Computed values

* TaYbO4 (space group I41/amd): DFT-PBEsol bulk modulus K 149 GPa
* Zn3CuO4 (space group P-43m): DFT-PBEsol bulk modulus K 144 GPa
* BiSnK (space group P63mc): DFT-PBEsol bulk modulus K 21 GPa
* C8H10FNO (space group P-1): rVV10 bulk modulus K 15 GPa
* NiPd3Ge4 (space group Pm): MACE-MPA-0 (machine-learned potential) bulk modulus K 115 GPa
* RhCo (space group Pnma): DFT (r2SCAN) bulk modulus K 241 GPa
* InPS3 (space group Immm): DFT-PBEsol bulk modulus K 20 GPa
* AgCo4Ti3 (space group R-3m), on the lattice of Ti3Co4Cu: DFT-PBEsol bulk modulus K 246 GPa